Computed values

Crystal  Space group  System  Method  Result
orthorhombic AuLaCaSi3  Amm2  -2.25% biaxial strain in the (001) plane  DFT-r2SCAN  maximum first-shell La–neighbour separation r_max 3.315 Å; (001) out-of-plane strain 1.352 %
La2NiO4  Fmmm  -  DFT-r2SCAN  maximum first-shell La–neighbour separation r_max 2.786 Å
LaSO  Cmce  -0.75% biaxial strain in the (001) plane  DFT-r2SCAN  maximum first-shell La–neighbour separation r_max 2.424 Å; (001) out-of-plane strain 0.548 %
orthorhombic LaKSi4  Pmmm  +2% biaxial strain in the (100) plane  DFT-PBE  maximum first-shell La–neighbour separation r_max 3.428 Å; (100) out-of-plane strain -0.928 %
monoclinic Y2La4O9  C2/m  -2.25% biaxial strain in the (100) plane  DFT-r2SCAN  maximum first-shell La–neighbour separation r_max 2.994 Å; (100) out-of-plane strain 2.712 %
LaSb2  Cmcm  -  DFT-PBEsol  maximum first-shell La–neighbour separation r_max 3.653 Å
orthorhombic lanthanum lutetium oxide  Pnma  -  DFT-PBEsol  maximum first-shell La–neighbour separation r_max 3.029 Å
orthorhombic NbLa3O7  Cmcm  -1.5% uniaxial strain along [100]  DFT-PBE  maximum first-shell La–neighbour separation r_max 2.750 Å; ⟨ε⊥⟩ 0.571 %
triclinic LaB2O4Cl  P-1  at 12 GPa  DFT-PBEsol  maximum first-shell La–neighbour separation r_max 2.635 Å; relative volume change -11.99 %
monoclinic La4N3F3  P2/m  -4.5% biaxial strain in the (001) plane  DFT-PBE  maximum first-shell La–neighbour separation r_max 3.040 Å; (001) out-of-plane strain 6.457 %
monoclinic Zn2Ag2LaNa  Cm  +1.6% uniaxial strain along [010]  DFT-PBEsol  maximum first-shell La–neighbour separation r_max 3.782 Å; ⟨ε⊥⟩ -0.497 %
monoclinic AlScLa2O6  C2/m  -1.5% biaxial strain in the (100) plane  DFT-r2SCAN  maximum first-shell La–neighbour separation r_max 2.525 Å; (100) out-of-plane strain 1.255 %